First-principles data

Within r2SCAN, Ag3CrF7(100) [Cm, #8] (outermost layer half a plane of F, subsurface 2 F and F and, on the other side, outermost layer half a plane of F, subsurface F) is found to have a mean surface energy of 0.42 J/m² and a mean tensile surface stress averaged over directions of 0.5 N/m.
Within r2SCAN, Fe3Hf2V(01-12) [R-3m, #166] (outermost layer Hf, subsurface 2 Fe) is found to have a work function of 3.43 eV.
Within r2SCAN, MgO6RhTe(10-10) [P-31c, #163] (outermost layer TeO2 (out of RhTeO4), subsurface RhO2 (out of RhTeO4) and Mg2O4) is found to have a tensile surface stress averaged over directions of -0.2 N/m.
Zr2Se3S [Pmn21] was studied in r²SCAN+rVV10, where its layer strain when freed equals 0.0 %, its layer spacing in the crystal equals 6.21 Å and its shortest contact between layers equals 3.74 Å.
Al2Se2SrTe2(011) [Cccm, #66] (outermost layer TeSe, subsurface SrAl2) was studied in r²SCAN+rVV10, where its tensile surface stress averaged over directions equals 0.9 N/m.
Within HSE06, CoGeS(100) [P21/c, #14] (outermost layer Ge, subsurface Co, from the bulk band edges) is found to have an electron affinity of 3.74 eV.
The point defect v(W) in La6O12W [R-3, #148] was studied in HSE06, where its transition level above valence band (-2/-3) equals 2.02 eV and its transition level below conduction band (-2/-3) equals 2.55 eV.
Within DD-RSH-CAM, the point defect Zr(i) in MgN2Zr [I41/amd, #141] (remark: further charges may be stable) is found to have a transition level above valence band (+4/+3) of 1.72 eV, a transition level below conduction band (+4/+3) of 0.03 eV, a transition level above valence band (+3/+2) of 1.74 eV, a transition level below conduction band (+3/+2) of 0.01 eV, a transition level above valence band (+2/+1) of 1.75 eV and a transition level below conduction band (+2/+1) of 0.00 eV.
The point defect v(Ca) in Ca2O4Ti [Pnma, #62] (site 4a at 0 0 0, in the growth that favours it most) was studied in r²SCAN with HSE06 band edges (remark: further charges may be stable), where its formation energy with Fermi level in mid gap equals 1.99 eV.
Within r²SCAN with HSE06 band edges, the point defect v(Ge) in CdCu2GeS3Te [Cm, #8] is found to have a unpaired electrons (charge +2) of 0.00, a unpaired electrons (charge +1) of 1, a unpaired electrons (charge 0) of 0.00 and a unpaired electrons (charge -2) of 0.00.
Within r2SCAN, CoNbPtRu(111) [Pmmm, #47] (outermost layer CoNbPtRu, subsurface CoNbPtRu) is found to have a surface energy of 2.39 J/m2.
Within r²SCAN+rVV10, the (102) surface of LaAsTe [Pnma] (ending in half a plane of As over As) is found to have a work function of 4.67 eV.